DFT-r2SCAN run on cubic Ag3Pb2Ge3P6 (I-43m, no. 217), neutral Ag vacancy defect (Vac_Ag), Ag-rich finished: formation enthalpy = 0.74 eV
r2SCAN+rVV10 run on Na2MnTeO6 (P-31c), neutral O vacancy, O-rich finished: formation enthalpy = 3.50 eV
DFT-r2SCAN run on Li2Mg30Zn8O39 (P4/mmm), neutral O vacancy, O-rich finished: formation enthalpy = 4.62 eV
r2SCAN+U run on monoclinic MgFeO2 (P2_1/c, no. 14), neutral Fe vacancy defect (Vac_Fe), Fe-rich finished: formation enthalpy = 1.04 eV
DFT-r2SCAN run on tetragonal Sc9Co4Ga2Si (P4/mmm, no. 123), neutral Sc vacancy defect (Vac_Sc), Sc-rich finished: formation enthalpy = 0.02 eV
DFT-r2SCAN run on orthorhombic La3CuO2S3 (Pnma, no. 62), neutral Cu vacancy defect (Vac_Cu), Cu-rich finished: formation enthalpy = 0.82 eV
DFT-r2SCAN run on hexagonal Al4As6O21 (P-62c, no. 190), neutral O vacancy defect (Vac_O), O-rich finished: formation enthalpy = 1.69 eV
DFT-r2SCAN run on tetragonal Zr4AgHg3 (I4/mmm, no. 139), neutral Hg vacancy defect (Vac_Hg), Hg-rich finished: formation enthalpy = 2.07 eV
DFT-HSE06 run on Sr2HfZrO6 (P21/c), neutral O vacancy, O-rich finished: formation enthalpy = 6.81 eV
DFT-r2SCAN run on trigonal Na2Ag3MgTe4 (P-3m1, no. 164), neutral Na vacancy defect (Vac_Na), Na-rich finished: formation enthalpy = 2.46 eV
DFT-r2SCAN run on Dy2Ru2GaSi3 (Amm2), neutral Dy vacancy, Dy-rich finished: formation enthalpy = 4.44 eV
DFT-r2SCAN run on hexagonal LiNbO2 (lithium niobite) (P-6m2, no. 187), neutral Nb vacancy defect (Vac_Nb), Nb-rich finished: formation enthalpy = 3.37 eV
r2SCAN+rVV10 run on monoclinic MnC4O5N (C2/c, no. 15), neutral O vacancy defect (Vac_O), O-rich finished: formation enthalpy = 3.42 eV
r2SCAN+rVV10 run on orthorhombic CsLu2CuTeSe3 (Cmcm, no. 63), neutral Te vacancy defect (Vac_Te), Te-rich finished: formation enthalpy = 2.35 eV
DFT-r2SCAN run on hexagonal La3MnSi5 (P-62c, no. 190), neutral Mn vacancy defect (Vac_Mn), Mn-rich finished: formation enthalpy = 0.28 eV
DFT-r2SCAN run on rhombohedral ordered Sc0.5Al0.5N (R-3m, no. 166), neutral N vacancy defect (Vac_N), N-rich finished: formation enthalpy = 3.98 eV